LAK on r2SCAN geometries predicts that a Ga atom (bonded to 5 O at 1.89 to 1.99 Å) in melt-quenched amorphous InGaZnO4 (quench rate 3 K/ps) (undefected host, quenched structure no. 4) (remark: such values missed their lab check; a learned potential made the glass) has a nuclear quadrupole coupling constant C_Q of ⁷¹Ga of 14.9 MHz.